Computed values

rock-salt ScAs(001) surface, 16.2 Å slab / SOGGA / surface energy: 0.84 J/m²
BaAu$_{4}$As$_{2}$ [C2/m, #12] / r²SCAN+SOC / volume: 24.6 Å³ per atom
Ca3Ag2Zn7 [R-3m] / r²SCAN+D3(BJ) / density of states within about 0.4 eV of the Fermi level: 0.435 states/eV per atom
Ba$_{4}$Rh$_{2}$AgAuN$_{2}$ [I4/mmm, #139] / HSE06 / volume: 25.1 Å³ per atom